Simulation summary

Task: estimate the ωB97M-V//r2SCAN+rVV10 result for Mo(CO)6 adsorbed on a full inhibitor layer of acetylacetone (enol) (bound by Hacac + NH2* → C5H7O2* + NH3; 3.4 per nm²) on a-Si3N4 surface bearing 4.3 NH2 groups and 4.3 NH groups per nm² (1.16 nm² cell) (remark: not checked against measurements; one patch of a glass that a learned potential made; the slab has a lower form).
Answer: molecular adsorption energy (negative if bound) -0.54 eV

Task: estimate the HSE06 ΔSCF on r2SCAN+rVV10 geometries result for a surface Hf atom (bonded to 6 O and H, and to Si of the adsorbate; 0.8 Å below the adsorbate-free surface's top heavy atom) beside reacted Si2H6 (split into SiH3 (on O) and SiH3 (on Hf)) on HfO2(-111) (monoclinic, clean surface) (coverage 0.76 per nm²) (remark: its lab check passed, but had no case like this; other products may be lower; less sure for a transition metal in a compound).
Answer: core-level Hf 4f7/2 binding-energy shift (relative to the substrate's own line) -0.16 eV

Q: What does rev-vdW-DF2 give for the surface reaction SiHCl_ads → SiCl_ads + H_ads on NiSi(010) terminated by both Ni and Si atoms (axis convention b < a < c) (remark: this method missed its lab check; the saddle has no imaginary mode on a rigid slab)?
A: The activation barrier from the adsorbed reactant is 0.27 eV.

Task: estimate the r2SCAN+rVV10 result for the reaction Si-C + HF → Si-F + H-C of one molecule with one Si-C bond in Si40O40N18C10H14 model of amorphous SiOCN with 11 at.% hydrogen (at one 1.86 Å bond picked as typical, with the attacked Si bonded to 2 O, 1 N and 1 C, and the leaving C to 2 H and 2 Si at angles of 109°, 110° and 112° to the bond, in the product) (remark: the glass is a bond-switching model).
Answer: distance from the attacked Si to the leaving C 3.16 Å, distance from the attacked Si to the molecule's F 1.62 Å, distance from the molecule's F to the transferred H 2.11 Å and distance from the leaving C to the transferred H 1.08 Å

Q: What does DFT (r2SCAN) give for an O atom (bonded to 1 In, 1 Ga and 1 Zn; 2.00 Å from the defect) at interstitial H (charge +1; as a hydroxyl; nearest metals Ga at 2.3 Å, Zn at 2.5 Å, In at 2.6 Å, Ga at 2.8 Å and Zn at 3.4 Å) in low-density a-InGaZnO4 (ρ = 5.24 g/cm³) (remark: such values missed their lab check; a learned potential made the glass; includes a lasting rearrangement of the glass)?
A: The quadrupole coupling C_Q of ¹⁷O is 4.34 MHz and the field-gradient asymmetry η is 0.49.

Q: What does r2SCAN+rVV10 give for the WOCl4/C54-TiSi2(001) adsorption system with a bare substrate (coverage 0.64 per nm², intact) (remark: the thin slab distorts; the surface is metastable, as it has a lower form)?
A: The shortest bond from adsorbate W to surface Ti is 3.15 Å, the shortest bond from adsorbate Cl to surface Ti is 2.37 Å, the shortest bond from adsorbate W to surface Si is 2.50 Å, the shortest bond from adsorbate O to surface Ti is 1.86 Å, the largest change in W-Cl bond length on adsorption is 0.307 Å and the largest change in W-O bond length on adsorption is 0.202 Å.

Q: What does rev-vdW-DF2//r2SCAN+rVV10 give for dicobalt hexacarbonyl tert-butylacetylene adsorbed on Si(111), with one H on each top Si atom (coverage 0.87 per nm², intact) (remark: not checked against measurements)?
A: The adsorption energy (negative if bound) is -0.65 eV.

Task: estimate the optB88-vdW//rev-vdW-DF2 result for the reaction HMe-amd* → Me-amd* + H* on Si-terminated IrSi(011) (axes b < a < c) (HMe-amd: N,N'-dimethylacetamidine, Me-amd: N,N'-dimethylacetamidinate) (remark: the same calculation in rev-vdW-DF2 missed its lab check).
Answer: activation barrier from the adsorbed reactant 0.75 eV and energy of the transition state relative to the gas-phase reactant -1.48 eV

Task: estimate the r2SCAN + T-matrix result for the Li_i defect in zinc-blende gallium(III) arsenide in F-43m (charge +1) (remark: not checked against measurements; the defect's scattering is probably a little low; a weak resonance can come from the cell's size).
Answer: resonant phonon-scattering frequency 3.5 THz

Task: estimate the r2SCAN+rVV10 result for HexSH adsorbed on bare Cu(111) (coverage 0.67 per nm², intact).
Answer: net Bader charge on the adsorbate 0.05 e and work function change on adsorption -0.90 eV

Q: What does DFT (r2SCAN) give for the Ge_As defect in zinc-blende indium(III) arsenide in F-43m (charge -1) (remark: the host's gap nearly or wholly closes in this functional)?
A: The on-site force constant of Ge (in any direction) is 10.3 eV/Å².

Q: What does r2SCAN+rVV10 give for H atom adsorbed on bare GaSb(110) (coverage 0.63 per nm²) (remark: a self-trapped state could be lower; the gap nearly closes, so it's sensitive to the cell and method)?
A: The net Bader charge on the adsorbate is -0.36 e, the vacuum level shift on adsorption is 0.22 eV and the magnitude of the adsorbate's Hirshfeld spin moment is 0.00 μB.

Task: estimate the transition-state theory on optB88-vdW//r2SCAN+rVV10 (no better than guessing on published processes) result for the initial uptake of MoCl5 after the inhibitor bis(dimethylamino)dimethylsilane (100 Pa; a layer with a one-molecule gap in each cell wherever it stays) on amorphous WO3 with 4.1 OH per nm² (a model of tungsten's native oxide) versus amorphous SiO2 with 4.1 OH per nm² (precursor at 10 Pa) (remark: r2SCAN+rVV10 missed its lab check on sticking probabilities; first steps on ideal surfaces, not a film's selectivity; one patch of a glass that a learned potential made; the slab has a lower form; this approach missed its lab check on selectivity; uptake on oxidised W is rough).
Answer: log10 of the uptake rate on oxidised W over that on SiO2 (250 °C) 4.1

Task: estimate the harmonic transition-state theory on optB88-vdW//rev-vdW-DF2 result for the acetylacetonate detachment step Al(C5H7O2)Cl* → AlCl* + C5H7O2* on NiAl(110) (Al/Ni-terminated) (acac: acetylacetonate) (remark: the same calculation in rev-vdW-DF2 missed its lab check on barriers).
Answer: log10 of the forward rate constant in s⁻¹ (200 °C) -4.1, log10 of the forward rate constant in s⁻¹ (300 °C) -1.1, log10 of the forward rate constant in s⁻¹ (400 °C) 1.0 and log10 of the backward rate constant in s⁻¹ (300 °C, per site at unit coverages) 7.5

Task: estimate the DFT (r2SCAN) result for an O atom (bonded to 2 In and 1 Ga; 3.28 Å from the defect) at an O vacancy (charge 0; the missing O was bonded to 3 In and 1 Zn; nearest metals In at 1.7 Å, In at 1.9 Å, Zn at 2.2 Å, In at 2.7 Å and In at 3.5 Å) in amorphous In-Ga-Zn oxide (In:Ga:Zn = 5:1:3) (remark: such values missed their lab check; a learned potential made the glass).
Answer: quadrupole coupling C_Q of ¹⁷O 5.06 MHz and field-gradient asymmetry η 0.35

Q: What does PBE0-D3(BJ)//ωB97X-D3(BJ) give for the gas-phase dissociative electron attachment e⁻ + MoCp2H2 → MoCp2H⁻ + H (remark: not checked against measurements)?
A: The thermochemical threshold energy at 0 K is 2.14 eV.

Q: What does r2SCAN+rVV10 give for lanthanum-doped wurtzite Al0.75Sc0.25N (8.33% of cation sites) ((0001) film at +3% biaxial strain, one quasi-random Al32Sc12La4N48 cell, uniform polarization reversal through the layered hexagonal structure)?
A: The mean travel of the anions relative to the cations is 0.921 Å and the effective charge of an anion over its travel is -3.08 e.

Task: estimate the r2SCAN+rVV10 result for rutile-structured TiO2 with Ti-site Zr substitution (1 in 8 f.u.) ((110) film at 0% biaxial strain, space group C2/m) (remark: not checked against measurements; for one orientation of the dopants).
Answer: mean bond length of Ti 1.953 Å, shortest bond of Ti 1.873 Å, effective coordination number of Ti 5.8, largest displacement of Ti from its ideal site 0.15 Å, mean bond length of Zr 2.072 Å and shortest bond of Zr 2.060 Å

Q: What does ωB97M-V//ωB97X-D3(BJ) give for the gas-phase dissociation Hf(vinyl)4⁺ (rearranged) → Hf(vinyl)3 + C2H3⁺ (remark: not checked against measurements)?
A: The dissociation energy at 0 K is 6.59 eV.

Task: estimate the rev-vdW-DF2 result for SiH2(NMe2)2 adsorbed on Ir(111), with a quarter layer of O in fcc hollows (2×2) (coverage 0.98 per nm², reacted: split into SiC4H12N2 (on Ir and O), H (on O) and H (on Ir), 2 Si-H bonds opened) (remark: not checked against measurements; other products may be lower).
Answer: reactive adsorption energy from the gas (negative if exothermic) -4.26 eV

Q: What does r2SCAN on HSE06 geometries give for a nearest-neighbor Li_Zn–v_Zn pair in wurtzite zinc(II) oxide in P63mc (charge -2, spin 1/2, about C1 symmetry, nucleus: Zn with 4 O at 1.93 to 1.98 Å, 1.97 Å from the atom with the most spin) (remark: the isotropic part lacks core polarization)?
A: The isotropic ⁶⁷Zn hyperfine coupling a is -22.7 MHz and the axial ⁶⁷Zn hyperfine coupling b (A∥ = a + 2b) is 3.10 MHz.

Q: What does LAK on r2SCAN geometries give for an In atom (neighbours O at 2.08, 2.11, 2.11, 2.15 and 2.21 Å; nearest metal In at 3.12 Å; 2.4 Å from the defect) at interstitial H (charge +1; as a hydroxyl; nearest metals In at 2.4 Å, In at 2.4 Å, In at 2.8 Å, In at 2.9 Å and In at 3.3 Å) in amorphous In2O3 (remark: such values missed their lab check, which had only other elements; a learned potential made the glass)?
A: The quadrupole coupling C_Q of ¹¹⁵In is 269 MHz and the field-gradient asymmetry η is 0.54.

Task: estimate the DFT (r2SCAN) result for the Sigma 3 (22-1)/(001)[1-10] asymmetrical tilt GB in HfN with the NaCl structure (remark: not checked against measurements; a lower structure may exist).
Answer: grain boundary energy 1.296 J/m² and excess volume per area 0.70 Å

Task: estimate the r2SCAN+rVV10//rev-vdW-DF2 result for the reaction CH3CCH* → CH3CC* + H* on Sc/Si-terminated ScSi(010) (axes c < a < b) (remark: not checked against measurements).
Answer: reaction energy (each species adsorbed separately) 0.02 eV

Q: What does transition-state theory on r2SCAN+rVV10 give for one Ne atom in amorphous hydrogenated silicon carbonitride (a-SiCN:H) containing 21 at.% hydrogen (Si46N32C26H28 model) (at one cell's bottleneck, in a ring of 6 Si, 3 C and 3 N atoms, centred 1.47 Å from the nearest atom of the undisturbed glass, closest contact Ne to H 1.87 Å) (remark: not checked against measurements; the glass is a bond-switching model; uncertain by an order of magnitude or more; a real film may be far more permeable)?
A: The log10 of the permeability in mol/(m s Pa) (that cell's, dilute gas, 25 °C) is -47.2, the log10 of the permeability in mol/(m s Pa) (that cell's, dilute gas, 200 °C) is -35.0 and the log10 of the permeability in mol/(m s Pa) (that cell's, dilute gas, 400 °C) is -28.8.

Q: What does PBE0-D3(BJ) give for gaseous InHCl2?
A: The In-H distance (centre to ligand) is 1.695 Å, the In-Cl distance (centre to ligand) is 2.314 Å, the intrinsic atomic orbital charge on the central In is 0.91 e and the Bader charge on the central In is 1.44 e.

Q: What does ωB97M-V/C-PCM//B3LYP-D4 give for the aqueous cleavage of the As-O bond of As(OH)2-OAs(OH)2 (a cluster model of the native oxide of a III-V compound of As) by HCl (3 further explicit waters, etchant at 1 mol/L, its parts already together, direct path with no adduct) (remark: this method missed its lab check; the change with temperature is unreliable)?
A: The log10 of the Eyring rate per bond in s⁻¹ (80 °C, 1 mol/L of preassociated etchant) is 4.3.

Task: estimate the LAK on r2SCAN geometries result for an O atom (bonded to 3 Ga at 1.87 to 1.88 Å) in amorphous Ga2O3 (a-Ga2O3) (defect-free, quenched sample 4) (remark: such values missed their lab check; a learned potential made the glass).
Answer: quadrupole coupling C_Q of ¹⁷O 5.83 MHz

Task: estimate the DFT (LDA) result for layered hexagonal GaN (layers constrained to be planar) doped with 12.5% Be on the cation sublattice and charge-compensated by 4.17% vacancies on the N sublattice (stress-free, one quasi-random Ga42Be6N46 cell) (remark: not checked against measurements).
Answer: lattice constant a 3.255 Å and lattice constant c 4.626 Å

Task: estimate the rev-vdW-DF2//PBE0-D3(BJ) result for the gas-phase reaction cyclo[C(CH3)CH2CH2CH2CH2CH] → cyclo[C(CH3)CCHCH2CH2CH2] + H2 (remark: not checked against measurements).
Answer: reaction enthalpy at 298 K 263.2 kJ/mol

Q: What does ωB97X-D3(BJ) give for the transition state of the gas-phase reaction SiCl(CH3)3 + Si(NH2)4 → Si(CH3)3(NH2) + SiCl(NH2)3 (singlet path, step 2 of 2; second reactant: a molecular model of an amino group; surface modeled: silicon nitride)?
A: The Si-Cl distance (bond that the reaction breaks) is 3.50 Å, the Si-Cl Mayer bond order (bond that the reaction breaks) is 0.03, the Si-N distance (bond that the reaction breaks) is 2.05 Å, the Si-N Mayer bond order (bond that the reaction breaks) is 0.60, the Si-N distance (bond that the reaction forms) is 1.81 Å and the Si-N Mayer bond order (bond that the reaction forms) is 0.88.

Task: estimate the ωB97X-D3(BJ) result for the gas-phase silylation ScBr3 + Si2H6 → Sc(SiH3)Br2 + SiH3Br.
Answer: reaction entropy at 298 K and 1 bar 23.6 J/(mol K) and zero-point contribution to the reaction enthalpy -1.5 kJ/mol